DFT results

DFT (r2SCAN) run on Mn₃Ta (R3̄m) finished: density of states at the Fermi energy = 0.86 per eV per atom
DFT (r2SCAN) run on ErSi (Pnma) finished: density of states at the Fermi energy = 0.42 per eV per atom